DFT results

Within LAK on r2SCAN geometries, In2O3 (Ia-3) doped on In sites at an atomic ratio Mo/(Mo + In) = 6.25% (1.9×10²¹ cm⁻³) (periodic supercell, dopant charge state q = 0, site next to 6 O, undoped r2SCAN cell parameters, site point group -3, SOC not included) (remark: not checked against measurements; another form is close in energy, and other methods may prefer it; dopant states pin the Fermi level, so the carrier count is an estimate) is found to have a magnetic moment per dopant atom of 2.96 μB, an on-site magnetic moment of molybdenum of 2.46 μB and a magnetic moment μNN on the neighbors of Mo of 0.07 μB.

Within r2SCAN+rVV10, a rearranged configuration of a-SiO2 with surface OH after HCl adsorption at 2.8 molecules/nm² (lateral cell area of 1.45 nm²) (remark: a rebuilt layer, which a real surface needn't reach; one patch of a glass that a learned potential made) is found to have a mean net atomic charge (Bader) of added H with 1 O neighbors of 0.66 e and a ⟨d(H–O)⟩ for added H bonded to 1 O of 1.003 angstrom.

rock-salt MgO ((001) film clamped to the lattice of NbN, space group I4/mmm) was studied in r2SCAN+rVV10 (remark: not checked against measurements), where its calculated energy gap equals 4.91 eV.

Within r2SCAN+rVV10//rev-vdW-DF2, the reaction C2H4* → CH2CH* + H* on Pt(111) (remark: the same calculation in rev-vdW-DF2 missed its lab check) is found to have an activation energy (Ea) relative to the adsorbed reactant state of 0.63 eV and an ETS relative to the gas-phase reactant of -1.14 eV.